* polar orthorhombic (Pca21) HfO2 with Sc on 12.5% of the cation sites and compensating vacancies on 3.12% of the O sites, (001) film at 0% biaxial strain, one quasi-random Hf28Sc4O62 cell, uniform polarization reversal through the tetragonal structure: HSE06 on r2SCAN+rVV10 geometries (remark: not checked against measurements; the tetragonal structure is distorted) polarization switching barrier 56.8 meV per formula unit